Calculated properties

crystal	symmetry	system	experimental value	functional	remark	result
elemental lithium	#139	-	Li (phase not stated): bulk modulus = 11.6 GPa (measurement temperature between 1 and 300 K)	PBEsol	-	bulk modulus 14 GPa
Co6PdNi	Pmm2	-	-	LDA	-	calculated band gap 0.00 eV
Co3Ni2	#166	-	-	MACE-MPA-0 (machine-learned potential)	without LO-TO splitting	highest zone-center phonon 252 cm-1
FeNi2Ga	P4/mmm	at 7.5 GPa	-	PBEsol	-	orbital moment of the most magnetic element 0.082 μB
Pb2FeSbO6	#225	-	-	LDA	not the ground state	magnetic moment 0.49 μB/atom
MgCdC2N4	R-3m	-	-	evGW0@r2SCAN	-	calculated band gap 5.04 eV
Ta2CN	#156	-	-	r2SCAN	-	lattice constant a 3.256 Å; lattice constant c 5.893 Å; density 11.91 g/cm³; mean distance to the nearest neighbour 2.040 Å; shortest distance from Ta to another atom 2.038 Å
pyrite-type germanium(IV) oxide	-	-	GeO2 (amorphous, vitreous): Young's modulus = 43.3 GPa (298 K); GeO2 (rutile, P42/mnm): shear modulus = 150.9 GPa (293 K, Hill average of single-crystal elastic constants, ultrasonic pulse)	PBEsol	-	shear modulus (Hill average) 153.9 GPa; Young's modulus (Hill average) 384.9 GPa; elastic constant C11 459.1 GPa; elastic constant C12 156.8 GPa; elastic constant C44 155.7 GPa
rock-salt indium monophosphide	-	-	-	LDA	-	density of states within about 0.2 eV of the Fermi level 0.541 states/eV per atom; mean Fermi velocity 7.669 10⁵ m/s
CrRuFe2	#123	+1.6% strain applied along the [110] axis	-	SevenNet-l3i5 (machine-learned potential)	-	volume 11.8 Å³/atom
Ir8Pt	#139	-	-	GFN1-xTB (tight binding)	-	lowest optical phonon at the zone centre (negative if imaginary) 24.81 cm⁻¹
V2Ir	#227	-	-	MACE-MPA-0 (machine-learned potential)	-	formation energy -0.27 eV/atom